DFT results

Measurements on SnSrO3 (perovskite, Pnma) find an optical gap of 4.06 eV. Calculations on cubic perovskite SnSrO$_{3}$ with DFT-PBE yield a calculated bandgap of 1.0 eV.

With HSEsol, we obtain for ScIn$_{3}$O$_{6}$ in R32 a calculated bandgap of 3.7 eV.